Simulation summary

We ran PBEsol on HSE06 geometries on the cobalt interstitial (Co_i) in monoclinic HfO2 (charge +3, spin 1, about Ci symmetry, nucleus: O with 1 Co at 1.84 Å and 3 Hf at 2.19 to 2.28 Å, 1.84 Å from the atom with the most spin, mean of 2 alike) (remark: another electronic state than HSE06's) and found that its a_iso(¹⁷O) is -2.14 MHz, its axial component of the ¹⁷O hyperfine tensor, (A∥ − A_iso)/2 is -4.14 MHz, its ¹⁷O quadrupole coupling constant is -4.56 MHz and its site spin magnetisation (Voronoi-cell integration) is 0.035 electrons. We ran DFT-r2SCAN on an O atom (bonded to 2 In and 2 Zn; to 2 In and 1 Zn without the defect; 2.98 Å from the defect) at an O vacancy holding one H (charge -1; as H on metal; the missing O was bonded to 1 In, 1 Ga and 2 Zn; nearest metals Ga at 1.5 Å, In at 1.9 Å, Zn at 2.2 Å, In at 3.0 Å and In at 3.6 Å) in amorphous In-Ga-Zn-O (In:Ga:Zn = 2:1:2) (remark: such values missed their lab check; a learned potential made the glass; metals trap two of the electrons, and in HSE06 such forms are almost never as stable as charge +1) and found that its C_Q (e²qQ/h) of ¹⁷O is -2.54 MHz and its electric field gradient asymmetry parameter is 0.15. We ran DFT-PBEsol on wurtzite-type GaN with zinc substituted on 8.33% and germanium on 8.33% of the cation sites (fully relaxed, single Ga40Zn4Ge4N48 SQS) (remark: not checked against measurements) and found that its low-frequency dielectric constant for E ⊥ c, clamped cell is 10.49 and its static k value along c at fixed strain is 11.71. When the reaction CH3C(N)NCHO* + O* → CH3C(N)NCO* + OH* on Cu(111) is calculated with rev-vdW-DF2 (remark: this method missed its lab check), the Ea relative to separately adsorbed reactants is 1.36 eV. When the transition state of the gas-phase oxidative addition CoCp(CO) + HCl → CoHCpCl(CO) (triplet path) is calculated with ωB97X-D3(BJ), the modulus of the imaginary frequency ω‡ is 610 cm⁻¹, the sum of Hirshfeld atomic charges Σq over the fragment from reactant 1 is 0.20 e and the total spin population on the atoms of the first reactant is 2.02. We ran r2SCAN+rVV10 on rescaled rev-vdW-DF2 geometries on W in place of one Ni atom 0.2 Å below the Al/Ni-terminated NiAl(110) surface (remark: the same calculation in rev-vdW-DF2 missed its lab check on pure metals) and found that its formation energy of substitutional W on the Ni site, referenced to solid W and ferromagnetic solid Ni is 2.60 eV and its seg. energy (ref. like site at depth 4.2 Å, negative favors this site) is 0.01 eV. When an O atom (bonded to 1 In and 3 Zn at 2.00 to 2.18 Å) in amorphous InGaZnO4 (cooled at 3 K/ps) (defect-free, quenched sample 5) is calculated with LAK on r2SCAN geometries (remark: such values missed their lab check; a learned potential made the glass), the C_Q (e²qQ/h) of ¹⁷O is 2.38 MHz. When Ni interstitial in hydrogenated amorphous silicon carbonitride (a-SiCN:H, 39 at.% H) (charge q = 0, average of all cells) is calculated with DFT-r2SCAN (remark: not checked against measurements; the glass is a bond-switching model; a saddle is unconfirmed), the migration barrier over 10 Å from the lowest-energy site is 1.74 eV. When the reaction CH2* + O* → CH* + OH* on Ru(10-15) is calculated with r2SCAN+rVV10//rev-vdW-DF2 (remark: not checked against measurements), the surface reaction energy ΔE, each adsorbate in its own cell is -0.22 eV. We ran DFT-r2SCAN on interstitial oxygen in amorphous indium gallium zinc oxide (In:Ga:Zn = 1:3:2) (site with a peroxo group for q = 0, binding Ga (1.87 Å) and Zn (2.03 Å) through one O, Zn (2.13 Å) and In (2.20 Å) through the other) (remark: a learned potential made the glass; not checked against measurements, and a related check on crystals missed; a single hole may be bound too weakly; one site in one model; includes a lasting rearrangement of the glass) and found that its (0/−) charge transition level below the CBM is 0.61 eV and its (0/−) charge transition level above the VBM is 1.02 eV. We ran r2SCAN on r2SCAN+rVV10 geometries on a Si atom (in Cl4Si2; bonded to Cl and Si, and to O of the surface) of the adsorbed product of the step O-Si(SiCl3)Cl2* + H → O-Si(SiCl3)Cl* + HCl (earlier: Si2Cl6 binds at O-H and loses Cl as HCl; SiCl3 = trichlorosilyl) on (101) surface of α-cristobalite SiO2 with a single-silanol density of 4.9 nm⁻² (coverage 0.61 × 10¹⁴ cm⁻²) (remark: the product may have lower forms) and found that its Bader atomic charge q(Si) in the electronic ground state is 1.69 e, its Si Bader charge (core-hole state, incl. hole charge) is 1.24 e, its on-site spin magnetic moment μs of Si (ground state, no core hole) is 0.27 μ_B, its local spin moment of Si in the presence of the core hole is 0.31 μ_B and its adsorbate's uptake of Bader electrons in response to core ionisation (overstates the charge transfer) is 0.25. When cleavage along the (210) plane of Si [#227] (stepped cut, 6.66 Å × 10.18 Å cell with a cell angle of 103°) is calculated with DFT-r2SCAN (remark: not checked against measurements), the relaxed work of separation W_sep for the lowest-energy structure found with r2SCAN (both surfaces combined) is 3.25 J m⁻². When gaseous SnMe2 (name: dimethyltin) is calculated with ωB97M-V//ωB97X-D3(BJ) (remark: not checked against measurements), the vertical ionization potential is 7.98 eV, the adiabatic ionization potential is 7.66 eV, the EA (vertical) is 0.63 eV, the adiabatic electron affinity (AEA) is 0.71 eV and the negative-ion vertical detachment energy is 0.73 eV. When MoOCl4 adsorbed on a full inhibitor layer of butanal (bound by butanal → C4H7O* + ½ H2; 5.9 per nm²), less one molecule per cell, on bare Mo(110) (1.54 nm² cell, gas at 10 Pa) is calculated with transition-state theory on r2SCAN+rVV10 (remark: not checked against measurements; it binds more strongly between the inhibitors; the adsorbed precursor is ionized, so this holds only at about one per cell; with estimated vibrations), the base-10 logarithm of the equilibrium fractional coverage of the intact adsorbate at 400 °C, without reactions is 0.0. We ran r2SCAN+rVV10 on layered hexagonal (held flat) AlN with Lu on 8.33% of the cation sites (clamped to the wurtzite phase's (0001) plane at -3% biaxial strain, one quasi-random Al44Lu4N48 cell) (remark: not checked against measurements) and found that its a-axis length is 3.062 Å and its c-axis lattice parameter is 4.701 Å. We ran optB88-vdW//rev-vdW-DF2 on the reaction BH2F* → BH2* + F* on W(110) (remark: not checked against measurements) and found that its surface reaction energy ΔE, each adsorbate in its own cell is -0.22 eV. We ran PBE0-D3(BJ) on r2SCAN+rVV10 geometries on the reaction Si-CH3 + H2S → Si-SH + CH4 of one molecule with one Si-CH3 bond in Si27C18O45H54 model of organosilicate glass (SiCOH) with a methyl-to-silicon ratio of 2:3 (for one 1.84 Å Si–C bond selected for low transition-state energy, attacked Si coordinated by 3 O and 1 C, leaving C by 3 H and 1 Si, at 109°, 112° and 112° to the breaking bond) (remark: barely checked against measurements; the glass is a bond-switching model; probably about 0.2 eV too low, to judge by coupled cluster on molecules) and found that its relative TS energy ΔETS (w.r.t. the gas-phase reactant and guest-free glass) is 2.06 eV and its activation energy relative to the molecule's lowest-energy state next to the bond is 2.33 eV. When a vacuum-separated Hf0.5Zr0.5O2 (100) slab containing 4 cation planes and constructed from the non-centrosymmetric orthorhombic structure (space group Pca2_1) (pristine surfaces, after in-plane lattice relaxation, polar axis [001], Hf and Zr occupying alternate planes, areas and face polarity assigned from the unrelaxed cut) is calculated with r2SCAN+rVV10 (remark: not checked against measurements; the film left that phase as it relaxed, and what it became depends on the search), the avg. O bond length (O CN = 2, negative polar face) is 1.97 Å, the average Bader charge of 2-fold cation-coordinated oxygen at the negatively polarized surface is -1.24 e, the avg. O bond length (O CN = 4, negative polar face) is 2.21 Å and the average Bader charge of 4-fold cation-coordinated oxygen at the negatively polarized surface is -1.37 e. We ran r2SCAN ΔSCF on r2SCAN+rVV10 geometries on an O atom (in ClMoO2; bonded to Mo, and to La of the surface; accepting an H bond from O) of the adsorbed product of the step O-H* + MoO2Cl2 → O-MoO2Cl* + HCl on hydroxylated hexagonal La2O3(0001) surface at a coverage of 10.0 OH nm⁻² (coverage 0.83 × 10¹⁴ cm⁻²) (remark: not checked against measurements; one of several forms of this termination; the surface is metastable, as it has a lower form; the product may have lower forms; a little less sure, as it converged slowly) and found that its O 1s core-electron binding energy shift (ΔCEBE) relative to O bound to Mo in an isolated MoO2Cl2 molecule is -4.14 eV and its final-state contribution to the O 1s core-level shift relative to O bonded to Mo in gas-phase MoO2Cl2 is -1.42 eV. When an ordered monolayer of the phosphonic acid C11H25O4P (R-PO(OH)2 → RPO3H* + H*, R = 11-hydroxyundecyl, H* on a surface anion) on bare α-Al2O3(0001) (2.56 molecules per nm², 1 per cell) is calculated with BEEF-vdW on rev-vdW-DF2 geometries (remark: not checked against measurements; protons moved, so the layer isn't quite the equation's product; includes a rearrangement of the surface), the reaction energy per molecule relative to the uncoated surface and gas-phase molecules (negative = favorable) is -4.72 eV. We ran HSE06//r2SCAN+rVV10 on AlN(10-10), with one NH2 on each top Al and one H on each top N, after adsorbing 4.3 HF per nm² (0.93 nm² surface cell) and found that its modification-induced vacuum level shift, measured against the potential deep inside the slab is -0.30 eV. When the O_i–O_i defect pair in Rh [#225] (108-site supercell, pair separation 2.65 Å, 1 common host neighbor, each O coordinated by 4 Rh) is calculated with PBEsol on rescaled r2SCAN geometries (remark: not checked against measurements; the interaction reaches far, so further shells and periodic images may matter), the binding energy of the complex (positive if association is favoured) is 0.044 eV. When the gas-phase ion-pair formation e⁻ + GaCl2(dmp) → GaCl(dmp)⁺ + Cl⁻ + e⁻ (dmp: 3-dimethylaminopropyl) is calculated with r2SCAN-D4//ωB97X-D3(BJ) (remark: not checked against measurements), the thermochemical threshold at 0 K is 6.67 eV. When CuBaAs [#194] (r2SCAN-optimized geometry) is calculated with r2SCAN + Boltzmann transport with a constant relaxation time (remark: this method missed its lab check on Hall coefficients for a constant mean free path; without dispersion, so weakly bound layers or chains may lie too far apart; its Fermi surface is small, so slight doping could change this greatly; it has a gap, or nearly one, in some functional, so may be no metal; the mean Hall coefficient's sign depends on the scattering that is assumed; so anisotropic that a polycrystal's value can lie far from the mean), the 295 K ordinary Hall coeff. (low field, B along a, − for electrons, + for holes) is -24.3 ×10⁻¹⁰ m³/C, the RH (ordinary, B → 0, B ∥ c, T = 295 K, negative if electron-like) is 445 ×10⁻¹⁰ m³/C and the direction-averaged ordinary low-field Hall coefficient RH at 295 K (negative for electrons) is 132 ×10⁻¹⁰ m³/C. When an O atom (bonded to 3 Ga at 1.81 to 1.90 Å) (the higher in coupling of 2 such) in Ga2O3 with an amorphous structure (non-defective cell, melt-quench realization 1) is calculated with DFT-r2SCAN (remark: such values missed their lab check; a learned potential made the glass), the C_Q (e²qQ/h) of ¹⁷O is 6.09 MHz and the electric field gradient asymmetry parameter is 0.21. We ran r2SCAN-D4//ωB97X-D3(BJ) on the gas-phase dissociative electron attachment e⁻ + Si(OH)(OtBu)3 → Si(OtBu)3 + OH⁻ (remark: not checked against measurements) and found that its thermochemical threshold at 0 K is 4.02 eV. We ran rev-vdW-DF2 on SiFI3 on Co/Si-terminated CoSi(100) (remark: this method missed its lab check on binding energies) and found that its free energy of adsorption with harmonic vibrational contributions at 200 °C and 10 Pa is -1.49 eV, its free energy of adsorption with harmonic vibrational contributions at 300 °C and 10 Pa is -1.22 eV and its free energy of adsorption with harmonic vibrational contributions at 400 °C and 10 Pa is -0.96 eV. We ran harmonic transition-state theory on optB88-vdW//rev-vdW-DF2 on the C6* ring-to-chain transformation on the (111) surface of iridium (chain-C6: a chain of bare carbon atoms, ring-C6: a ring of bare carbon atoms) (remark: the same calculation in rev-vdW-DF2 missed its lab check on barriers) and found that its log10 of the forward rate constant in s⁻¹ at 200 °C is -0.6, its log10 of the forward rate constant in s⁻¹ at 300 °C is 1.9, its log10 of the forward rate constant in s⁻¹ at 400 °C is 3.8 and its log10 of the reverse rate constant in s⁻¹ at 300 °C is -1.2. We ran optB88-vdW//r2SCAN+rVV10 on the reaction RuCpEt(CO)2 → RuC9H10O2* (in which the surface's Si-N bond parts; RuCpEt(CO)2 = dicarbonyl(cyclopentadienyl)(ethyl)ruthenium) at a full inhibitor layer of acetic acid (bound by AcOH + NH2* → C2H3O2* + NH3; 4.3 per nm²), less one molecule per cell, on amorphous Si3N4 with 4.3 NH2 and 4.3 NH per nm² (1.16 nm² cell) (remark: not checked against measurements; its edge-sharing tetrahedra may be unusually reactive; one patch of a glass that a learned potential made; the slab has a lower form) and found that its ETS − E(separated reactants) is 0.49 eV, its Ea from the adsorbed state is 1.51 eV, its shift of the transition-state energy by the inhibitor, inhibited less uninhibited surface, each at its best site is 0.26 eV and its reaction energy with the products still adsorbed, referenced to the separated reactants is -0.90 eV. When cleavage through a sheet of Cr on Al sites in the (111) plane of Al [Fm-3m] (3.63 Cr per nm² or 1 per 4 primitive cells of the plane, neutral cell, cut between atomic planes 2.30 Å apart) is calculated with RPBE on rescaled r2SCAN geometries (remark: the same calculation in r2SCAN missed its lab check), the change in relaxed ideal work of fracture per Cr atom (energy at the new surface minus that in the bulk, negative if embrittling) is 0.23 eV and the relative change in relaxed work of separation with respect to the pure crystal is 8.5 %. We ran DFT-r2SCAN on a molecule of O2 occupying an interstice in an amorphous oxide of In and Zn in the atomic ratio 1:2 (charge 0, as a triplet O2 molecule, with O bonded to In at 2.52 Å, In at 2.55 Å, and O bonded to Zn at 2.49 Å) (remark: a learned potential made the glass) and found that its O–O bond length is 1.222 Å, its harmonic frequency of the defect's highest localized mode with the host clamped is 1413 cm⁻¹ and its mean atoms-in-molecules (AIM) charge of that oxygen is -0.13 e. When gaseous TiH3 (name: titanium trihydride) is calculated with B2GP-PLYP-D3(BJ)//ωB97X-D3(BJ) (remark: not checked against measurements), the vertical ionization potential is 8.80 eV, the adiabatic ionization energy (rearranged cation) is 7.01 eV, the EA (vertical) is 0.77 eV, the adiabatic electron affinity (AEA) is 1.09 eV and the negative-ion vertical detachment energy is 1.37 eV.